Formula & Space group & Method & d$_{NN}$(Tm–In) [Å] \\
\hline
hexagonal Tm$_{5}$In$_{3}$ & P6$_{3}$/mcm, No. 193 & DFT-r2SCAN & 3.11 \\